1. β-ZrSi in Cmcm: r2SCAN, harmonic r2SCAN wavenumber of the lowest Γ-point optical phonon (negative when imaginary) 162 cm^-1, r2SCAN maximum zone-center phonon frequency without the nonanalytic correction 401 cm^-1, lowest r2SCAN vibrational frequency among modes that double the unit cell (negative for an imaginary mode) 104 cm^-1, r2SCAN imaginary soft-mode frequency (most negative value, 0 if none) 0 cm^-1, r²SCAN maximum phonon frequency ω_max 420 cm^-1, ⟨ωph⟩ (r2SCAN) 253 cm^-1
2. MoSi in P213: r2SCAN, harmonic r2SCAN wavenumber of the lowest Γ-point optical phonon (negative when imaginary) 124 cm^-1, r2SCAN maximum zone-center phonon frequency without the nonanalytic correction 437 cm^-1, lowest r2SCAN vibrational frequency among modes that double the unit cell (negative for an imaginary mode) 66 cm^-1, r2SCAN imaginary soft-mode frequency (most negative value, 0 if none) 0 cm^-1, r²SCAN maximum phonon frequency ω_max 437 cm^-1, ⟨ωph⟩ (r2SCAN) 244 cm^-1
3. Li3As in P63/mmc, element: Li: r2SCAN, harmonic r2SCAN wavenumber of the lowest Γ-point optical phonon (negative when imaginary) 84 cm^-1, r2SCAN maximum zone-center phonon frequency without the nonanalytic correction 471 cm^-1, lowest r2SCAN vibrational frequency among modes that double the unit cell (negative for an imaginary mode) 59 cm^-1, r2SCAN imaginary soft-mode frequency (most negative value, 0 if none) 0 cm^-1, r²SCAN maximum phonon frequency ω_max 498 cm^-1, ⟨ωph⟩ (r2SCAN) 270 cm^-1
4. Ba2Pt3Ge5 in Ibam: r2SCAN, harmonic r2SCAN wavenumber of the lowest Γ-point optical phonon (negative when imaginary) 10 cm^-1, r2SCAN maximum zone-center phonon frequency without the nonanalytic correction 209 cm^-1, lowest r2SCAN vibrational frequency among modes that double the unit cell (negative for an imaginary mode) -19 cm^-1, r2SCAN imaginary soft-mode frequency (most negative value, 0 if none) -19 cm^-1, r²SCAN maximum phonon frequency ω_max 209 cm^-1
5. V2TiO7 in Pa-3: r2SCAN, harmonic r2SCAN wavenumber of the lowest Γ-point optical phonon (negative when imaginary) 67 cm^-1, r2SCAN maximum zone-center phonon frequency without the nonanalytic correction 1049 cm^-1, lowest r2SCAN vibrational frequency among modes that double the unit cell (negative for an imaginary mode) 1 cm^-1, r2SCAN imaginary soft-mode frequency (most negative value, 0 if none) 0 cm^-1, r²SCAN maximum phonon frequency ω_max 1050 cm^-1, ⟨ωph⟩ (r2SCAN) 395 cm^-1
6. Be2MgSe3 in Cmc21: r2SCAN, harmonic r2SCAN wavenumber of the lowest Γ-point optical phonon (negative when imaginary) 81 cm^-1, r2SCAN maximum zone-center phonon frequency without the nonanalytic correction 516 cm^-1, lowest r2SCAN vibrational frequency among modes that double the unit cell (negative for an imaginary mode) 62 cm^-1, r2SCAN imaginary soft-mode frequency (most negative value, 0 if none) 0 cm^-1, r²SCAN maximum phonon frequency ω_max 545 cm^-1, ⟨ωph⟩ (r2SCAN) 271 cm^-1
7. AlLa3O in Pm-3m: r2SCAN+rVV10, harmonic r2SCAN wavenumber of the lowest Γ-point optical phonon (negative when imaginary) 91 cm^-1, r2SCAN maximum zone-center phonon frequency without the nonanalytic correction 361 cm^-1, lowest r2SCAN vibrational frequency among modes that double the unit cell (negative for an imaginary mode) 47 cm^-1, r2SCAN imaginary soft-mode frequency (most negative value, 0 if none) 0 cm^-1, r²SCAN maximum phonon frequency ω_max 383 cm^-1, ⟨ωph⟩ (r2SCAN) 162 cm^-1
8. BiAgMg in F-43m: r2SCAN+rVV10, harmonic r2SCAN wavenumber of the lowest Γ-point optical phonon (negative when imaginary) 119 cm^-1, r2SCAN maximum zone-center phonon frequency without the nonanalytic correction 161 cm^-1, lowest r2SCAN vibrational frequency among modes that double the unit cell (negative for an imaginary mode) 30 cm^-1, r2SCAN imaginary soft-mode frequency (most negative value, 0 if none) 0 cm^-1, r²SCAN maximum phonon frequency ω_max 215 cm^-1, ⟨ωph⟩ (r2SCAN) 114 cm^-1
9. AlAuTe2 in I-42d, element: Au: r2SCAN+rVV10, harmonic r2SCAN wavenumber of the lowest Γ-point optical phonon (negative when imaginary) 18 cm^-1, r2SCAN maximum zone-center phonon frequency without the nonanalytic correction 316 cm^-1, lowest r2SCAN vibrational frequency among modes that double the unit cell (negative for an imaginary mode) 14 cm^-1, r2SCAN imaginary soft-mode frequency (most negative value, 0 if none) 0 cm^-1, r²SCAN maximum phonon frequency ω_max 327 cm^-1, ⟨ωph⟩ (r2SCAN) 140 cm^-1
10. In2Ir4EuGe4 in I-42m: r2SCAN, harmonic r2SCAN wavenumber of the lowest Γ-point optical phonon (negative when imaginary) 64 cm^-1, r2SCAN maximum zone-center phonon frequency without the nonanalytic correction 301 cm^-1, lowest r2SCAN vibrational frequency among modes that double the unit cell (negative for an imaginary mode) 56 cm^-1, r2SCAN imaginary soft-mode frequency (most negative value, 0 if none) 0 cm^-1, r²SCAN maximum phonon frequency ω_max 314 cm^-1, ⟨ωph⟩ (r2SCAN) 148 cm^-1
11. GeTeS in P21/c: r2SCAN+D4, harmonic r2SCAN wavenumber of the lowest Γ-point optical phonon (negative when imaginary) 35 cm^-1, r2SCAN maximum zone-center phonon frequency without the nonanalytic correction 407 cm^-1, lowest r2SCAN vibrational frequency among modes that double the unit cell (negative for an imaginary mode) 9 cm^-1, r2SCAN imaginary soft-mode frequency (most negative value, 0 if none) 0 cm^-1, r²SCAN maximum phonon frequency ω_max 409 cm^-1, ⟨ωph⟩ (r2SCAN) 175 cm^-1
12. Zr6PtBi2 in P-62m: r2SCAN, harmonic r2SCAN wavenumber of the lowest Γ-point optical phonon (negative when imaginary) 81 cm^-1, r2SCAN maximum zone-center phonon frequency without the nonanalytic correction 214 cm^-1, lowest r2SCAN vibrational frequency among modes that double the unit cell (negative for an imaginary mode) 52 cm^-1, r2SCAN imaginary soft-mode frequency (most negative value, 0 if none) 0 cm^-1, r²SCAN maximum phonon frequency ω_max 218 cm^-1, ⟨ωph⟩ (r2SCAN) 135 cm^-1